Computed values

orthorhombic BaSr3O3 (Imm2) | DFT-r2SCAN | hole effective mass (harmonic mean over directions): 0.591 m₀
monoclinic Sc2YAlN4 (Cm) | DFT-PBEsol (remark: doubtful: it relaxed to a cell whose proportions differ from the given one's by over 8%) | hole effective mass (harmonic mean over directions): 0.656 m₀ | configurational energy (P4mm ordering taken as zero): -34.58 meV/atom
Rb3TaS4 (I-43m) | optB86b-vdW | hole effective mass (harmonic mean over directions): 1.647 m₀
orthorhombic Cs2PbTe2 (Ibam) | DFT-PBEsol (remark: doubtful) | hole effective mass (harmonic mean over directions): 0.884 m₀
RbI (R3m) | SOGGA | hole effective mass (harmonic mean over directions): 1.297 m₀
tetragonal BaMoSe4 (I41/a) | optPBE-vdW | hole effective mass (harmonic mean over directions): 1.012 m₀
monoclinic MgGa2Se2S2 (C2) | WC (remark: doubtful) | hole effective mass (harmonic mean over directions): 0.844 m₀
C18H4F4N4Se4 (P-1) | HSE06+D3 (remark: doubtful) | hole effective mass (harmonic mean over directions): 2.531 m₀